First-principles data

- MgO, lithium-lithium pair (Li_Mg–Li_Mg), charge -1, spin 1/2, about C2v symmetry, nucleus: Mg with 6 O at 2.09 to 2.17 Å, 4.59 Å from the atom with the most spin, mean of 2 alike: DFT-HSE06 (remark: HSE06, which gave the structure, may spread the hole too far) ²⁵Mg quadrupolar coupling constant CQ 2.64 MHz, EFG asymmetry (Vxx − Vyy)/Vzz 0.12, Voronoi spin population of the atom 0.001 electrons